Computed values

Within r2SCAN+D3(BJ)-ATM, BeZn3Se4 (space group Pm) is found to have a mean electronic relative permittivity of 6.108 and a long-wavelength refractive index (mean over directions) of 2.471.
Ta3W2Mo (space group P2/m) was studied in r2SCAN+SOC, where its calculated band gap equals 0.00 eV.
HfNi3 (space group Pm-3m) was studied in HISS (remark: without LO-TO splitting), where its highest zone-center phonon frequency equals 248 cm-1.
Within PBEsol, SrZn2F6 (space group P-31m) (+2% uniaxial strain along [1-100]) is found to have a lowest optical phonon at the zone centre (negative if imaginary) of 92.51 cm⁻¹, a mean electronic relative permittivity of 2.320 and a long-wavelength refractive index (mean over directions) of 1.523.